Calculated properties

α-cristobalite SiO2
functional: Vashishta (force field)
energy relative to the P6522 phase: -44.09 meV atom⁻¹